harmonic transition-state theory on rev-vdW-DF2 predicts that the loss of one Cl atom from adsorbed RuCl₄ to the Ru(0001) surface, leaving RuCl₃* and Cl*, at a chlorine precoverage of 5.9 atoms per nm² (1.02 nm² cell) (remark: this method missed its lab check on clean surfaces' barriers; the barrier may be too high, as the path starts above the reactants' lowest state; any barrier to entering the layer is left out; only an estimate, as no saddle converged; may be too fast, as any rise to the separated fragments isn't counted) has a log10 of the reaction probability per collision from the gas (300 °C, if the layer doesn't block it) of 0.0.

optB86b-vdW on r2SCAN geometries gives Y migration by the vacancy mechanism in V2N (P-31m) (on V's site, paired with a vacancy of V) (remark: not checked against measurements; activation energies built on it missed their lab check) a migration barrier (along [001]) of 3.31 eV, a upper bound on the migration barrier (in all three dimensions) of 3.40 eV and a top of the highest hop in which the guest moves (above the lowest guest-vacancy pair) of 1.67 eV.

r2SCAN-D4/SMD//B3LYP-D4 gives Si-O bond cleavage in Si(OH)₃-OH by H₃PO₄ in aqueous solution (2 further explicit waters, etchant at 1 mol/L, associative path) (remark: this method missed its lab check) a Gibbs energy barrier at 25 °C (largest rise from the reactants or any minimum reached first) of 44.7 kJ/mol and a log10 of the Eyring rate per bond in s⁻¹ (25 °C, 1 mol/L of etchant) of 5.0.

r2SCAN predicts that an O atom (bonded to 1 In and 3 Zn; 3.54 Å from the defect) at an O vacancy with one H 2.1 Å away (charge -1; as H on metal; the missing O was bonded to 2 In and 2 Zn; the metals nearest to the vacant site are Zn at 1.7 Å, In at 2.0 Å, Zn at 2.3 Å, In at 2.6 Å and Zn at 2.6 Å) in indium zinc oxide (amorphous, 1 In per 3 Zn) (remark: such values missed their lab check; a learned potential made the glass; it may ionize in a larger cell; metals trap two of the electrons, and in HSE06 such forms are almost never as stable as charge +1) has a quadrupole coupling C_Q of ¹⁷O of -1.68 MHz and a field-gradient asymmetry η of 0.35.